DFT results

1. Ta2TiIr (space group Fm-3m): DFT-LDA (remark: without LO-TO splitting) highest phonon wavenumber at q = 0 (without LO–TO splitting) 276 1/cm
2. Cu$_{2}$In$_{4}$SbAsTe$_{4}$ (space group C222): DFT (r2SCAN) (remark: without LO-TO splitting) highest phonon wavenumber at q = 0 (without LO–TO splitting) 206 1/cm
3. CoPt$_{8}$ (space group I4/mmm), at 15 GPa: DFT (r2SCAN) (remark: without LO-TO splitting) highest phonon wavenumber at q = 0 (without LO–TO splitting) 213 1/cm
4. Sr$_{2}$AuAs (space group Fm$\bar{3}$m): DFT (r2SCAN) (remark: without LO-TO splitting) highest phonon wavenumber at q = 0 (without LO–TO splitting) 126 1/cm
5. BaCaAg2Zn2 (space group P-3m1): hybrid DFT (HSE06) (remark: without LO-TO splitting) highest phonon wavenumber at q = 0 (without LO–TO splitting) 175 1/cm
6. TaNb2Cr2Mo (space group Cmmm), -1.2% biaxial strain in the (010) plane: DFT (r2SCAN) (remark: without LO-TO splitting) highest phonon wavenumber at q = 0 (without LO–TO splitting) 272 1/cm
7. Ta$_{2}$Au (space group Fmmm): hybrid DFT (HSE06) (remark: without LO-TO splitting) highest phonon wavenumber at q = 0 (without LO–TO splitting) 185 1/cm
8. InAl$_{5}$P$_{3}$Sb$_{3}$ (space group P3m1): DFT (PBEsol) (remark: without LO-TO splitting) highest phonon wavenumber at q = 0 (without LO–TO splitting) 428 1/cm